Simulation summary

LDA predicts that a (100)-oriented Al8W3 surface (C2/m) (13.4 Å film) has a work function of 4.31 eV.

BLYP gives a (100)-oriented FeIr2Ni8 surface (C2/m) (12.3 Å film) a work function of 3.94 eV.

HSE06 gives a (11-20)-oriented FeLa surface (R-3m) (7.9 Å film) (remark: doubtful) a work function of 2.88 eV.

r2SCAN predicts that a (100)-oriented Ir3Y surface (C2/m) (12.9 Å film) has a work function of 4.37 eV.

r2SCAN+rVV10 gives a (010)-oriented B2Ni5Zr surface (Immm) (15.2 Å film) a work function of 4.18 eV.

HSE06 predicts that a (100) thin film of AlRu4Ti3 (about 9 Å thick ({110} on the underlying cubic axes), with Ga for the outermost Al) has a work function of 4.50 eV.

r2SCAN predicts that a (11-20)-oriented C4MoW3 surface (P-6m2) (7.2 Å film) has a work function of 4.60 eV.

r2SCAN gives a (101) thin film of Co2Fe2Pd (about 11 Å thick (on the ordered crystal's own axes), with Pt for the outermost Co) (remark: doubtful: the cells may differ in a second way, such as a distortion that only some of them made, so their differences needn't come from the stated change) a work function of 4.74 eV.

PBEsol gives a (100)-oriented LaPt3Sb surface (I4mm) (6.2 Å film) a work function of 3.86 eV.

LDA predicts that the (100) surface of KNi2Sb2P2 (Immm) (15.7 Å film) has a work function of 4.11 eV.

r2SCAN+SOC gives a (110)-oriented Ge2Ir surface (Fm-3m) (4.2 Å film) a work function of 4.78 eV.

r2SCAN gives the (100) surface of BaPd2Ag4 (I4/mmm) (3.5 Å film) a work function of 4.58 eV.

HSE06 gives a (110)-oriented Ag3AuMg surface (Cmcm) (7.9 Å film) (remark: doubtful: the k-mesh, or the interpolation on it, may be too coarse) a work function of 3.93 eV.

HSE06 gives a (001) thin film of Mg2Pd4Sn3 (about 9 Å thick ({0001} on the underlying hexagonal axes), with Si for the outermost Sn) (remark: doubtful) a work function of 5.02 eV.

r2SCAN gives a (11-20) thin film of BiNiSn (about 8 Å thick (on the ordered crystal's own axes), with Pb for the outermost Sn) a work function of 4.18 eV.

PBEsol predicts that a (010)-oriented CoGe4La2Pt surface (Amm2) (4.3 Å film) has a work function of 3.40 eV.

WC gives a (110)-oriented Mo4Rh5Zn surface (P4/mmm) (3.9 Å film) a work function of 4.29 eV.

r2SCAN predicts that a (101)-oriented AlAu5Mg4 surface (P4/mmm) (12.7 Å film) has a work function of 3.88 eV.

HISS predicts that a (100)-oriented MoTi4 surface (P21/m) (8.9 Å film) has a work function of 3.86 eV.

r2SCAN predicts that a (110) film of YPd2Sn (about 7 Å thick, with Au for the outermost Pd) has a work function of 3.90 eV.

r2SCAN+rVV10 predicts that a (001)-oriented Nb2Ni7 surface (C2/m) (11.7 Å film) has a work function of 5.20 eV.

PBEsol predicts that a (100) thin film of BiNY2 (about 11 Å thick (on the ordered crystal's own axes)) has a work function of 3.31 eV.

PBEsol predicts that a (010)-oriented CaRhZn surface (Pnma) (4.4 Å film) has a work function of 3.25 eV.

BLYP predicts that a (10-10) thin film of MnNi5 (about 7 Å thick ({11-20} on the underlying hexagonal axes)) has a work function of 4.30 eV.

r2SCAN predicts that a (100) thin film of Ru2Si2Yb (about 8 Å thick, with Fe for the outermost Ru) has a work function of 4.01 eV.

r2SCAN predicts that a (010) thin film of CuRh3Zn2 (about 13 Å thick ({110} on the underlying cubic axes)) has a work function of 4.94 eV.

r2SCAN predicts that a (110)-oriented AgBa4Mg3 surface (P4/mmm) (14.8 Å film) has a work function of 2.50 eV.

HISS predicts that a (110) thin film of Pd5Pt4Zn4 (about 14 Å thick (on the ordered crystal's own axes), with Ni for the outermost Pt) (remark: doubtful) has a work function of 4.59 eV.

r2SCAN gives the (110) surface of TiRhAs (F-43m) (6.2 Å film) a work function of 4.11 eV.

rev-vdW-DF2 predicts that a (100)-oriented AgBaMg2Si surface (I4mm) (6.8 Å film) has a work function of 3.59 eV.

r2SCAN predicts that the (110) surface of Ba2Mg3Pt2 (C2/m) (12.0 Å film) has a work function of 2.28 eV.

HSE06 predicts that a (010)-oriented LaRh2Zn5 surface (Immm) (11.2 Å film) has a work function of 3.86 eV.